[r2SCAN+rVV10] a-AgGeS (atomic ratio Ag:Ge:S = 18:20:62) (remark: a learned potential made the glass): density = 3.861 g/cm³, Young's modulus = 26.8 GPa, mean coordination = 3.19, mean bond length = 2.384 Å, formation energy = -0.171 eV/atom